Simulation summary

crystal & case & method & ⁶⁹Ga nuclear quadrupole coupling eQV_zz/h [MHz] & spin density integrated over the atom's Voronoi cell [electrons] \\
\hline
wurtzite gallium mononitride & Ga-site Fe, charge 0, spin 5/2, about C3v symmetry, nucleus: Ga with 4 N at 1.95 to 1.96 Å, 5.19 Å from the atom with the most spin & PBEsol on HSE06 geometries & 2.40 & 0.001 \\